We ran r²SCAN+D3(BJ)-ATM on Cs₆OPo₂ in P3̄m1, no. 164 (remark: doubtful) and found that its m_h* (harmonic average over directions) is 1.221 m_e. When LiAg2Si in Fm-3m (on the lattice of LiCu2Si) is calculated with DFT (PBEsol), the minimum optical phonon frequency ω_min at the Γ point (imaginary modes negative) is 187.8 cm-1, the λ_ep is 0.181 and the 300 K electron mean free path is 31.58 nm. When W₂SO₅ in P4mm, no. 99 is calculated with HSE06 hybrid DFT (remark: doubtful: the cell and its end members may not have kept one structure), the excess enthalpy over a mechanical mixture of P4/nmm WO₃ and P4/nmm WS₃ is 6.320 meV/atom. We ran HSE06 hybrid DFT on ordered In₀.₂Ga₀.₄Al₀.₄P₀.₆Sb₀.₄ in Cm, no. 8 and found that its ρ_calc is 4.375 g/cm^3, its average nearest-neighbour interatomic distance is 2.449 Å, its a-axis lattice constant is 21.51 Å, its b-axis lattice constant is 4.095 Å, its c lattice constant is 5.761 Å and its conventional-cell β is 105.3 °. When ordered RuAl₀.₇₅In₂.₂₅ in P1, no. 1 (+1.2% biaxial strain in the (001) plane) is calculated with r2SCAN meta-GGA, the a-axis lattice constant is 7.016 Å, the b-axis lattice constant is 7.051 Å, the c lattice constant is 6.909 Å, the ρ_calc is 7.388 g/cm^3, the average nearest-neighbour interatomic distance is 2.619 Å and the minimum distance from In to its nearest neighbors is 2.616 Å. We ran MS-B86bl on Al₆PtSi₂ in P6̄2m, no. 189 and found that its DOS near E_F (about ±0.2 eV) is 0.255 states/eV per atom. We ran GW (G0W0@r²SCAN) on bismuthinite (bismuth(III) sulfide) and found that its calculated direct gap E_g,dir is 1.908 eV. Experimentally, Bi2S3 (Pnma) has a smallest direct gap of 1.7 eV (electrodeposited film). We ran DFT (PBEsol) on Zn₂Cu₂MgO₅ in R3m, no. 160 (on the lattice of MgCd2Zn2O5) and found that its minimum optical phonon frequency ω_min at the Γ point (imaginary modes negative) is 58.36 cm-1.